KSr3Zn2 (space group P4mm) / r²SCAN / density of states within about 0.2 eV of the Fermi level: 0.860 states/eV per atom / Drude plasma energy (mean over directions): 3.242 eV / Drude plasma energy (in the basal plane): 3.404 eV / Drude plasma energy (along c): 2.889 eV / resistivity times mean free path, ρλ (mean over directions): 20.54 10⁻¹⁶ Ω m² / resistivity times mean free path, ρλ (in the basal plane): 18.60 10⁻¹⁶ Ω m²
V2RhC (space group R3m) / r2SCAN+SOC / density of states within about 0.2 eV of the Fermi level: 0.673 states/eV per atom / mean Fermi velocity: 2.841 10⁵ m/s
PdNiBi (space group P-62m) / LDA (remark: doubtful) / density of states within about 0.2 eV of the Fermi level: 0.452 states/eV per atom
TaMn4Rh (space group F-43m) / r²SCAN (remark: doubtful: the average over energy may be far from the value at the Fermi level itself, and can even change the other way) / density of states within about 0.2 eV of the Fermi level: 0.855 states/eV per atom
Nb3Mo4 (space group R-3m) / SCAN / density of states within about 0.2 eV of the Fermi level: 0.491 states/eV per atom
FeCd2Ag (space group P4/mmm) / r²SCAN / density of states within about 0.2 eV of the Fermi level: 0.483 states/eV per atom / mean Fermi velocity: 6.084 10⁵ m/s / spin polarisation near the Fermi level: -40.72 % / shear modulus (Hill average): 18.34 GPa / Young's modulus (Hill average): 51.62 GPa / elastic constant C11: 164.6 GPa
YAgSn (space group F-43m) / r²SCAN / density of states within about 0.2 eV of the Fermi level: 0.108 states/eV per atom
GaB (space group R3m) / GGA-PBEsol / density of states within about 0.2 eV of the Fermi level: 0.216 states/eV per atom / mean Fermi velocity: 12.07 10⁵ m/s / Drude plasma energy (mean over directions): 9.154 eV / Drude plasma energy (in the basal plane): 8.493 eV / Drude plasma energy (along c): 10.35 eV / resistivity times mean free path, ρλ (mean over directions): 8.364 10⁻¹⁶ Ω m²
NbMn (space group Pm-3m) / LAK / density of states within about 0.2 eV of the Fermi level: 0.274 states/eV per atom / mean Fermi velocity: 6.792 10⁵ m/s
BaNiBiO6 (space group P312) / TM / density of states within about 0.2 eV of the Fermi level: 0.879 states/eV per atom / spin polarisation near the Fermi level: -91.03 % / largest spin moment on one atom: 0.160 μB
Hf3TaO (space group Pm-3m) / r²SCAN / density of states within about 0.2 eV of the Fermi level: 0.434 states/eV per atom
Mg2Sc2Cu3Zn (space group P-4m2) / HSE / density of states within about 0.2 eV of the Fermi level: 0.539 states/eV per atom